compound; symmetry; case; theory; result
Ni₂Co₃Cu₃Al₂ intermetallic; Pm, monoclinic; -; LDA; net magnetization 0.46 μB/atom
Ag2CaGe; Fm-3m; -; HSE; calculated energy gap 0.00 eV
rubidium potassium copper arsenide (Rb₂KCu₃As₂); R3̄m, rhombohedral; -; HSE; "onset energy of strong light absorption (abs. coeff. 10/μm) 2.709 eV; 589 nm reflectivity 22.47 %; RI at 589 nm 2.803; imaginary part of the refractive index at 589 nm 0.004; RI at 193 nm 1.315; imaginary part of the refractive index at 193 nm 1.299"
CuInGe2O6; R3; -; MACE-MPA-0 (machine-learned potential); "single-crystal elastic constant C44 36.96 GPa; Poisson's ratio νH in the Hill approximation 0.315; vL (polycrystal) 5.811 km s⁻¹; S-wave velocity of the polycrystalline material 3.020 km s⁻¹; Debye temperature from elastic constants 449.5 K"
FeB-type MnB; Pnma; -0.75% uniaxial strain along [010]; optPBE-vdW; "DOS near EF (about ±0.2 eV) 0.617 states/eV per atom; spin polarization ratio near the Fermi energy 31.89 %; largest on-site spin moment 1.819 μB"
LaB₄C₄; P6̄m2, hexagonal; (0001) plane strained biaxially by +2.4%, remaining dimensions unchanged; GGA-PBEsol; calculated energy gap 0.00 eV
Sc2GeSe4; Fd-3m; -; GAM; CBM effective mass 0.74 m_e
CsCuTlBi intermetallic; R3m, rhombohedral; -; GGA-PBEsol; cell volume per atom 33.6 A^3/atom